Simulation summary

formula  space group  system  functional  remark  result
diamond cubic Si  -  substitutional Y impurity (YSi), most stable geometry for each charge state  hybrid DFT (HSE06)  a doubtful electronic state  ΔE^f (q = +1, E$_F$ = E$_v$, hydrostatic, ΔV/V$_0$ = -1.5%) 94 meV; ΔE^f (q = +1, E$_F$ = E$_v$, hydrostatic, ΔV/V$_0$ = +1.5%) -108 meV; ΔE$_f$ at -2% biaxial strain in the (001) plane, lowest-energy defect orientation, q = +1, E$_F$ = E$_{VBM}$ 135 meV; ΔE$_f$ at +2% biaxial strain in the (001) plane, lowest-energy defect orientation, q = +1, E$_F$ = E$_{VBM}$ -187 meV; E$_{form}$(ε = -1%) − E$_{form}$(ε = 0), uniaxial σ ∥ [110], q = +1, E$_F$ = E$_V$, lowest-energy orientation 90 meV; E$_{form}$(ε = +1%) − E$_{form}$(ε = 0), uniaxial σ ∥ [110], q = +1, E$_F$ = E$_V$, lowest-energy orientation -69 meV
W(CH$_3$)$_4$ adsorbate on the silicon-terminated (112) face of tetragonal-phase WSi$_2$  -  -  rev-vdW-DF2  some starts fell apart, so it may be short-lived  shortest adsorbate-surface W-W bond length 2.53 Å; nearest-neighbour W_ads–Si_surf distance 2.62 Å; nearest-neighbour C_ads–Si_surf distance 1.96 Å; r$_{max}$(W–C), adsorbate-internal bonds 2.57 Å; r$_{max}$(W–H), adsorbate-internal bonds 2.14 Å
amorphous In-Zn oxide (In:Zn = 1:3)  -  O atom (bonded to 3 In and 1 Zn at 2.16 to 2.28 Å), defect-free, quenched sample 4  HSE06 on r2SCAN geometries  such values missed their lab check; a learned potential made the glass  ¹⁷O quadrupole coupling constant (C_Q) -2.64 MHz
rhombohedral BaTiO$_3$  -  substitutional B impurity at the Ba site (BBa)  DFT (r2SCAN)  -  nearest-neighbor B-O distance (charge state +1) 1.39 Å; displacement of B from the lattice site in charge state +1 1.70 Å
Pt2Al3  P-3m1  off-center Cl on Pt's site  DFT-PBEsol  not checked against measurements  ΔE$_f$ relative to the most stable Cl site (Pt-rich limit set by E$_f$ = 0 for a native defect) 0.27 eV; ΔE$_f$ relative to the most stable Cl site (Al-rich limit set by E$_f$ = 0 for a native defect) 0.00 eV; ΔE$_f$ relative to the most stable Cl site (midpoint chemical potentials) 0.00 eV
IrSi  Pnma  Si interstitial (Si$_{\mathrm{i}}$)  DFT (r2SCAN)  this method missed its lab check on diffusion in compounds; the perfect crystal would probably distort at 0 K; a lower path may exist; the crystal distorts easily, so it may depend on the cell; may not be converged with the cell's size  diffusion activation energy Q along the a axis, defect formation plus migration, stoichiometric composition at 300 °C 4.34 eV
clean (0001) facet of Ru  -  reaction [C4H9S]* + CoCp(CO)2 → [C4H9S]Co(C5H5)(CO)* + CO (CoCp(CO)2 = dicarbonyl(cyclopentadienyl)cobalt) at a full inhibitor layer of butanethiol (bound by BuSH → C4H9S* + ½ H2; 5.7 per nm²), less one molecule per cell,, 1.57 nm² surface unit cell  r2SCAN+rVV10  not checked against measurements; a spectator ligand has slipped on or left its metal; other bonds change too  ΔE$_r$ for non-interacting reactants going to non-interacting products 0.35 eV
CuAl  C2/m  Co on Cu's site, the 2a Cu site, cell with β = 125°  r2SCAN + defect scattering theory  not checked against measurements  direction-averaged residual resistivity per atomic percent in the dilute limit 5.12 μΩ cm per at.%; Δρ$_0$,a/c in the dilute limit 7.73 μΩ cm per at.%; specific residual resistivity along the b axis (dilute limit) 3.33 μΩ cm per at.%; c-axis residual resistivity per atomic percent in the dilute limit 4.88 μΩ cm per at.%
gaseous HfF3(OH)  -  name: trifluoro(hydroxo)hafnium  ωB97X-D3(BJ)  -  Hf partial atomic charge (Hirshfeld) 1.01 e; Hirshfeld charge on each F atom -0.28 e; Hirshfeld charge on the hydroxyl group -0.18 e
amorphous phase of InGaZnO$_4$ (3 K/ps quench)  -  O atom (of a hydroxyl; neighbours Zn at 2.13 Å (which has 5 O), In at 2.21 Å (5 O), In at 2.49 Å (6 O); H at 0.970 Å; 0.97 Å from the defect) at interstitial H (charge +1; as a hydroxyl; nearest metals Zn at 2.4 Å, Zn at 2.5 Å, In at 2.6 Å, In at 2.8 Å and Ga at 3.3 Å)  LAK on r2SCAN geometries  such values missed their lab check; a learned potential made the glass  ¹⁷O quadrupole coupling constant (C_Q) -6.12 MHz; EFG asymmetry parameter η 0.17
CH$_2$CHCH on Al-terminated θ-CuAl$_2$(001)  -  -  RPBE//rev-vdW-DF2  the same calculation in rev-vdW-DF2 missed its lab check  formation energy w.r.t. CH$_4$(g) + H$_2$(g) 3.38 eV
gaseous Si(NMe2)2(OMe)⁺  -  singlet, cation of: bis(dimethylamido)(methoxo)silicon  ωB97X-D3(BJ)  -  zero-point energy E$_{ZP}$ 5.789 eV
antipolar orthorhombic (Pbca) HfO2 with Mg on 3.12% of the cation sites and compensating vacancies on 1.56% of the O sites  -  clamped to the polar phase's (001) plane at 0% biaxial strain, in its own lowest orientation, one quasi-random Hf31MgO63 cell  r2SCAN+rVV10  -  Bader charge of Mg (average) 1.77 e; Bader charge of Hf (average) 2.73 e; Bader charge of O (average) -1.37 e
a-In–Ga–Zn–O with cation ratio In:Ga:Zn = 1:1:4  -  O atom (bonded to 2 In and 1 Zn; to 2 In and 2 Zn without the defect; 2.25 Å from the defect) at interstitial H (charge -1; as H on metal; nearest metals Zn at 1.7 Å, In at 1.8 Å, Zn at 2.6 Å, Ga at 3.2 Å and Zn at 3.2 Å)  DFT (r2SCAN)  not checked against measurements; a learned potential made the glass; usually not the lowest form at this charge; without the cell's charged background, about 0.2 eV higher per unit of positive charge; with the core hole its sign may differ  O 1s XPS binding energy shift (initial-state approximation) referenced to the mean of all O sites in the defect-free film -0.27 eV; initial-state O 1s core-level binding energy shift relative to the same atom in the defect-free structure -0.30 eV
Mo(110)-(2×1)-O (θ = 1/2, 3-fold hollow sites)  -  O atom (bonded to C; O-C 1.14 Å) of intact adsorbed W(CO)6, coverage = 0.89/nm2  r2SCAN+rVV10  at best metastable, as a reacted form is lower  height h above the top non-H atom of the adsorbate-free slab 3.8 Å
Si-N bond breaking in silicon nitride (modeled by the cluster SiF$_3$-NHSiH$_3$) by H2O with assistance from 1,2-ethanediamine in aqueous solution  -  1 M etchant, 3 more waters treated explicitly, associative channel  LC-ωPBE-D3(BJ)/SMD//B3LYP-D4  this method missed its lab check; another path, with a much lower barrier, may be taken instead; ωB97M-V's Si-N barriers are far below those from measured etch rates  Gibbs energy of activation at 25 °C taken as the largest increase from the reactants or any preceding minimum 47.0 kJ mol⁻¹; lg(k/s⁻¹) per bond from Eyring theory at 25 °C and c(etchant) = 1 mol/L 4.6